DFT results

r²SCAN predicts that H_i in Al1 As8 Ga7 (F-43m) (alloy with an ordered atomic arrangement) has a shortest H–As separation, defect charge +1 of 1.51 Å and a shortest H–Al separation, defect charge -1 of 1.65 Å.